Formula & Theory & Remark & Formation energy of the Ir vacancy [eV] & Formation energy of the Ir self-interstitial [eV] \\
\hline
Ir self-diffusion along the Σ3 (112)[1-10] symmetric tilt grain boundary in fcc Ir & RPBE & the same calculation in r2SCAN missed its lab check & 1.36 & 3.74 \\